Crystal  Symmetry  System  Theory  Remark  Result
BeZn2Se2Te(11-20) surface  P3m1  9.9 Å film  CHGNet 0.3.0 (machine-learned potential)  -  surface energy γ 0.26 J m⁻²
Sc3RhCo2  P4/mmm  (101) surface, 11.8 Å film  r²SCAN  -  average nearest-neighbor distance 2.658 Å; slab thickness d between the centres of the outermost atoms 10.85 Å; closest atom–atom distance 2.564 Å
Ba2Nb5O9  P4/mmm  -  HISS  -  DOS near E_F (about ±0.4 eV) 0.104 states/eV per atom
manganese aluminum  Pm-3m  Hg_{Al} center, 1 in 16  HSE  -  DOS near E_F (about ±0.4 eV) 0.303 states/eV per atom; degree of spin polarisation around E_F -33.65 %; M_tot per cell 53.95 μB; maximum site-projected spin moment 3.559 μB
Ca8Pd3Au3Zn2  Fmm2  -  GGA-PBEsol  -  cell volume per atom 24.1 Å³ per atom
Ta6MnFeIr8  Immm  -  PET-OMat-S (machine-learned potential)  -  transverse acoustic velocity v_T in polycrystalline form 2.336 km s⁻¹; Debye temperature derived from elastic moduli 312.7 K
CaZnSbH  R3m  -  HSE  doubtful: it includes the strain energy of another functional's geometry  formation energy per atom -0.58 eV per atom
δ-strontium metasilicate  -  Fe_{Si} center (site 3 of 3), 1 in 6  r²SCAN  -  M_tot per cell 4 μB; maximum site-projected spin moment 2.984 μB
Mg2Hf2Pt3  R3m  Pb_{Mg} center (13-fold site), 1 in 8  optB88-vdW  -  DOS near E_F (about ±0.4 eV) 0.451 states/eV per atom
selenium disulphide  P1  Bi_{Se} center (site 1 of 2), 1 in 12  LDA  -  computed gap between the highest occupied and lowest unoccupied levels 0.226 eV
SnGe2SSe2  P1  -  HSE  doubtful: the k-points may have missed a band edge, or a crossing of bands  computed gap between the highest occupied and lowest unoccupied levels 0.194 eV
Zr4AlC2Sb  P-6m2  (11-20) surface, 6.7 Å film  r²SCAN  -  surface energy γ 1.78 J m⁻²